## Pd₃Au (Pm3̄m), on the lattice of Cu3Au
r2SCAN results
mean Fermi speed: 3.724 10⁵ m/s

## GdAu₂ (P6/mmm), at 3 GPa
rSCAN results
remark: doubtful
mean Fermi speed: 5.374 10⁵ m/s